Computed values

LaCoSi (P4/nmm) by PBEsol+DMFT -> long-time d-shell moment in the paramagnet (maximum over sites) 0.296 Bohr magnetons, highest instantaneous on-site magnetic moment of the d electrons 1.408 Bohr magnetons, ratio of the quasiparticle effective mass to the band mass 1.513
Zr6HgZn (Pm-3, #200) by PET-OMat-S (machine-learned potential) -> mean atomic volume 21.4 Å3/atom
PbMg2Se2Te (Immm), +2.25% uniaxial strain along [001] by r2SCAN -> mh* (harmonic average over directions) 0.148 m₀, E_strained − E_unstrained 3.498 meV per atom, uniaxial stress (tension positive) 1.922 GPa
C2H4O2SSe (Pc, #7), at 1.5 GPa by rVV10 (remark: without LO-TO splitting) -> ω_max(Γ) 3125 cm^-1
Cu3Ni3Sn2 (Pm), +2.4% biaxial strain in the (010) plane by PET-MAD-S 1.6 (machine-learned potential) -> mean atomic volume 13.5 Å3/atom
Ga6Al2Se5S3 (P3m1), +1.5% biaxial strain in the (0001) plane by LDA -> computed direct gap Eg,dir 0.959 eV
PbHg2S2Se (Cmc21, #36) by SOGGA11 -> ΔHf -0.24 eV/atom
Nb3Ta2W3 (Immm, #71) by SOGGA -> density of states within about 0.2 eV of the Fermi energy 0.831 states/eV per atom
Ba3SrPd4Te4 (C2, #5), +0.75% biaxial strain in the (010) plane by r2SCAN -> mean atomic volume 29.3 Å3/atom
Ca2Ag3Ga (R-3m, #166) by HSE06 -> density of states within about 0.2 eV of the Fermi energy 0.470 states/eV per atom
Ti2Cu3Ni (Cmmm, #65), on the lattice of Ti2Cu3Al by PBEsol -> net magnetic moment μ 0.23 μB/atom
GaS (R-3m), +2% biaxial strain in the (10-10) plane, other dimensions held by r²SCAN+rVV10 -> mh* (harmonic average over directions) 0.605 m₀
SrCu2GeS4 (P3221, #154) by N12 -> computed direct gap Eg,dir 1.548 eV
Ca2MnSbO6 (C2/m, #12) by PBEsol (remark: not the ground state) -> θD from the mean sound velocity 529.0 K
SrLa2Te2F4 (I4/mmm, #139) by PBEsol -> minimum optical phonon frequency ω_min at the Γ point (imaginary modes negative) 63.64 cm^-1
BaHfS4 (C2/c, #15) by PBEsol -> computed VBM–CBM gap 1.62 eV
SrMgSi (Pnma, #62), +2% uniaxial strain along [100], other dimensions held by HSE06 -> ⟨dNN⟩ 2.947 Å, distance from magnesium to the closest atom in its first coordination shell 2.784 Å, longest Mg bond length in the first coordination shell 2.978 Å
Ti2Ta5 (R-3m, #166) by r2SCAN -> unit cell dimension a 4.651 Å, c-axis lattice parameter 19.96 Å, crystallographic density Dx 13.33 g/cm³, ⟨dNN⟩ 2.817 Å, distance from titanium to the closest atom in its first coordination shell 2.795 Å, longest Ti bond length in the first coordination shell 2.873 Å
CdPbHg4Se2Te4 (C2) by DD-RSH-CAM -> computed VBM–CBM gap 1.79 eV
MgHg2ZnTe4 (P3m1) by PET-OMAD-S (machine-learned potential) (remark: without LO-TO splitting) -> ω_max(Γ) 258 cm^-1
CaRuC (P4/nmm, #129), at 1.5 GPa by r²SCAN+SOC -> mean atomic volume 18.5 Å3/atom
Cr3Nb7 (C2/m, #12) by PBEsol -> B0 199 GPa
LiYTi2O6 (R3, #146) by AM05 -> computed direct gap Eg,dir 3.241 eV
V2CrSi6 (C222, #21) by LDA (remark: doubtful: it includes the strain energy of another functional's geometry) -> ΔHf -0.52 eV/atom
La4AsSe7 (P-4m2, #115), on the lattice of La4AsTe7 by LDA -> computed VBM–CBM gap 0.00 eV
CO2 (P42/mnm, #136), started as P42/mnm by HSE06+D3 -> computed VBM–CBM gap 8.32 eV
Hf6CoGa2 (P-62m) by OFR2 -> mean atomic volume 18.6 Å3/atom
ScRuAl5 (P4/mmm, #123) by PBEsol -> density of states within about 0.2 eV of the Fermi energy 0.371 states/eV per atom, GH 67.84 GPa, VRH Young's modulus 168.0 GPa, c11 206.8 GPa, c12 37.89 GPa, c13 72.29 GPa
Co5Al (P4/mmm, #123) by PBEsol -> ΔHf -0.10 eV/atom
C2H6Zn (P21/c, #14), at 2 GPa by HSE06+D3 (remark: without LO-TO splitting) -> ω_max(Γ) 3146 cm^-1
InZrN2 (Fd-3m, #227) by WC -> density of states within about 0.4 eV of the Fermi energy 0.376 states/eV per atom
Hg2Cd4S3Se3 (P3m1, #156), at 3 GPa by SCAN0 -> computed VBM–CBM gap 1.83 eV